First-principles data

Ga2 Hf1 N4 Zn1 (space group I-42m, #121) was studied in DFT (PBEsol), where its bulk modulus equals 172 GPa.
La1 N4 Zr3 (space group Pm-3m, #221) was studied in DFT (PBEsol), where its bulk modulus equals 221 GPa.